RPBE gives the (11-21) surface plane of hexagonal intermetallic ZrCoSn (P-62m) a DFT-RPBE adsorption energy E_ads of H of -0.92 eV, a RPBE Ead(OH) of -1.39 eV and an E_ads(H) − E_ads(OH) (RPBE) of 0.47 eV.
r2SCAN predicts that Heusler InCu2Ce has a theoretical density of 8.28 g/cm3, an energy relative to competing phases of 32 meV per atom, a cohesive energy of the solid of 3.83 eV per atom and a N(EF) of 0.82 per eV per atom.
r2SCAN predicts that the (1 1 0) surface plane of tetragonal intermetallic ScZnGa2 (P4/mmm) has a work function of 4.05 eV.
r2SCAN predicts that the (10-11) surface plane of trigonal Ti8ScLa7Sb8O48 (P312) has an E_surf of 0.95 J m-2.
RPBE gives the (10-10) surface plane of hexagonal Ca5Ir3O12 (calcium iridium oxide) (P-62m) a DFT-RPBE adsorption energy E_ads of H of -1.33 eV.
r2SCAN+rVV10 gives orthorhombic CaIn2S4 (calcium indium sulfide) (Pnma) a shear modulus μ of 33 GPa and an elastic modulus of 87 GPa.
r2SCAN predicts that the (20-21) surface of Mn2Fe3Ge (P63/mmc) has an E_surf of 1.83 J m-2.
an optimally tuned hybrid (PBE-based, with a spin-orbit correction) gives half-Heusler ZnLiP an excess of the minimum direct energy gap over Eg as predicted by the optimally tuned hybrid of 0.64 eV.
r2SCAN+rVV10 gives the (1 1 -2) surface plane of monoclinic intermetallic BaAu2Bi2 (P21/m) an E_surf of 0.59 J m-2.
r2SCAN+rVV10, without spin-orbit coupling, averaged at 300 K, over all directions gives Ba2SbH (R-3m) a mean hole effective mass mh* of 0.32 mₑ.
HSE06 predicts that Dy6MoO12 (R-3) has a volume of 13.4 Å3/atom.
an estimate of Ce³⁺'s light (r2SCAN+U ΔSCF and a learned potential's force constants, scaled to measurement) predicts that monoclinic Sr2Hf3O8 (strontium hafnium oxide) (C2/m) has a predicted energy of the 5d–4f luminescence of Ce³⁺ of 3.33 eV.
r2SCANh gives monoclinic OsPdSb6 (osmium palladium antimonide) (C2/m) a volume of 25.5 Å3/atom.
r2SCAN+rVV10 gives Nb2InB (P63/mmc) a volume of 16.4 Å3/atom.
G0W0@r2SCAN predicts that triclinic Cd2P2O7 (P-1) has a calculated Eg (G0W0) of 5.77 eV.
HSE06 predicts that orthorhombic AgTa3O8 (silver tantalum oxide) (Ibam) has a magnetization M of 0.00 Bohr magnetons per atom.
r2SCAN predicts that monoclinic FeAsSe (P21/c) has an incompressibility of 136 GPa.
r2SCAN gives tetragonal HfZrN2 (hafnium zirconium nitride) (P4/mmm) a magnetization M of 0.00 Bohr magnetons per atom.
r2SCAN predicts that a neutral O vacancy in AcNbO4 (I41/a) (O-rich) has an energy of formation of 6.34 eV.
r2SCAN+rVV10 predicts that the (0 0 1) surface plane of monoclinic GaSb15Br48 (Cm) has an E_surf of 0.13 J m-2.
HSE06 predicts that tetragonal BaLaH5 (barium lanthanum hydride) (I41md) has a calculated VBM–CBM gap of 2.53 eV.
r2SCAN predicts that orthorhombic intermetallic LiNi3Ga (Pnma) has an elongation of the equilibrium crystal shape of 1.07, a flatness of the crystal's equilibrium form of 1.04, an area-averaged γ of the equilibrium crystal shape (ECS) of 1.57 J m-2, an E_f of a 5 nm nanoparticle of -0.051 eV per atom and a sphericity of the equilibrium crystal shape of 0.96.
r2SCAN+U gives tetragonal Cs2MnF4 (cesium manganese fluoride) (I4/mmm) a shear modulus μ of 16 GPa and an elastic modulus of 42 GPa.
r2SCAN predicts that monoclinic intermetallic Ca2Zn3Ga (Cm) has a volume of 20.7 Å3/atom.
the study of doping limits (r2SCAN+rVV10, against HSE06's band edges) predicts that orthorhombic Ho2PoS2 (Immm) has a depth of the n-type pinning level below the bottom of the conduction band of -0.18 eV and a p-type doping limit relative to the valence band maximum of 0.61 eV.
HSE06 predicts that Zn3Al2Te6 (R3) has a magnetization M of 0.00 Bohr magnetons per atom.
optB86b-vdW gives rhombohedral ScIn2Se4 (scandium indium selenide) (R-3m) a magnetization M of 0.00 Bohr magnetons per atom.
HSEsol gives tetragonal AgBaSF (P4/nmm) a magnetization M of 0.00 Bohr magnetons per atom.
r2SCAN predicts that the (1 5 0) surface plane of orthorhombic intermetallic Hf2Cu2Ga3 (Cmcm) has an E_surf of 1.78 J m-2.
r2SCAN+rVV10 gives hexagonal AlTe (aluminum telluride) (P63/mmc) a calculated Eg^dir of 2.24 eV.
r2SCAN gives the (31-1) surface of Zr2NiGa3 (Cm) (remark: on the ZrNi side of (31−1), N next to Ni and Zr, H to Ni) a r2SCAN NH3* dissociation barrier of 0.87 eV and an ETS for NH3 dissociation in r2SCAN of -0.329 eV.
HSEsol gives Y3CuSiS7 (P63) a magnetization M of 0.00 Bohr magnetons per atom.